First-principles data

At the PBE+D3(BJ) level, MoZrS4 in P-6m2 (-2.4% (0001) biaxial strain, out-of-plane dimension fixed) (remark: doubtful) shows a density of states within about 0.2 eV of the Fermi level of 0.151 states/eV per atom.
According to PBE+D3(BJ), In3Se2S in Cm has a mean electron effective mass of 0.09 electron masses.
According to GGA-PBE, bismuth trifluoride (BiF3) in Pm-3m has a bulk modulus of 63 GPa.
At the GGA-PBE level, 8H-silicon carbide (+1.5% (0001) biaxial strain, out-of-plane dimension fixed) shows a mean distance to the nearest neighbour of 1.909 Å, a shortest distance from C to its first shell of neighbours of 1.907 Å and a longest distance from C to its first shell of neighbours of 1.923 Å.
According to GGA-PBEsol, Al2GaInN4 in Pm ((010) in-plane biaxial strain of -1.2%) has a longest distance from N to its first shell of neighbours of 2.142 Å and a strain normal to the (010) plane of 0.893 %.
According to GGA-PBEsol, Ni2Co5Fe7 in P2/m (+2% [001] uniaxial strain) has a net magnetic moment of 2.06 μB per atom.
According to r2SCAN meta-GGA, a nanosheet of hafnium diselenide (HfSe2) (keeping the HfS2 lattice) has a mean distance to the nearest neighbour of 2.649 Å, a height between the outermost atoms of 3.209 Å and a mean distance from the Se site to its 3 nearest neighbours of 2.649 Å.
According to GGA-PBEsol, AlScLa2O6 in P4/mmm (at p = 3 GPa) has a volume of 11.7 Å³ per atom.
According to r2SCAN meta-GGA, PtCu2Al3 in P4/mmm has a density of states within about 0.2 eV of the Fermi level of 0.251 states/eV per atom.
At the r2SCAN meta-GGA level, YSbO4 in I4_1/amd shows a volume of 14.7 Å³ per atom.
According to HSE06 hybrid DFT, a nanosheet of SnZrO4 has a calculated band gap of 4.45 eV.
At the GGA-PBEsol level, NiFe2Mn in P3m1 (remark: doubtful) shows a net magnetic moment of 0.51 μB per atom.